## adsorbed MoOCl$_3$ on Si-terminated tetragonal MoSi$_2$(112)
rev-vdW-DF2 results
remark: some starts fell apart, so it may be short-lived
shortest interfacial Mo–Si bond, adsorbate Mo to surface Si: 2.51 Å
shortest Mo-Mo bond length at the adsorbate/surface interface: 3.10 Å
shortest interfacial Cl–Si bond, adsorbate Cl to surface Si: 2.19 Å
shortest interfacial O–Si bond, adsorbate O to surface Si: 1.66 Å
shortest interfacial O–Mo bond, adsorbate O to surface Mo: 2.20 Å
d$_{max}$(Mo-Cl) within the adsorbate: 2.68 Å